* BaPtCd2 (Cmcm), (001) surface: PBE E_vac − EF 3.48 eV
* Rh2CdGe (P4/mmm), (110) surface: r2SCAN E_vac − EF 4.50 eV